Simulation summary

Compound  Symmetry  Functional  Result
GaCu2BSe4  I-4, #82  DD-r²SCANH with spin-orbit coupling  difference between the lowest direct and fundamental band gaps (E_dir − Eg) in DD-r2SCANH 0.00 eV
CrTbTeO6  P-31c, #163  r²SCAN+U  shear modulus 80 GPa; Young modulus 207 GPa
copper mercury indium selenide (CuHg2InSe4)  I-42m, #121  r²SCAN+rVV10  volume 27 Å^3/atom
lead tungsten oxide (Pb2WO5)  C2/m, #12  r²SCAN+U  electronic contribution to the dielectric constant 4.20; frequency of the softest optical mode at the Brillouin-zone center 31 1/cm; highest zone-centre vibrational frequency including the LO shift 946 1/cm